Computed values

r2SCAN meta-GGA predicts that LiZn6Mo16TcO56 [P1] has a volume of 18.1 Å³ per atom.

r2SCAN meta-GGA predicts that CoRuP2 [P2_1] has a volume of 12.5 Å³ per atom.

r2SCAN meta-GGA gives AmF2 [Pnma] a volume of 15.3 Å³ per atom.

HSEsol gives Cs8BiTa7Si8S40 [P1] a volume of 26.0 Å³ per atom.

r2SCAN meta-GGA predicts that Ta5WSb2 [P4/mmm] has a volume of 18.4 Å³ per atom.

DFT (PBEsol) predicts that Ta36SnSi17C18 [P-6m2] has a volume of 13.6 Å³ per atom.

r2SCAN+rVV10 predicts that LiTmHfSe4 [P4122] has a volume of 25.1 Å³ per atom.

r2SCAN meta-GGA predicts that Sr3Ir2O7 [P2/c] has a volume of 13.2 Å³ per atom.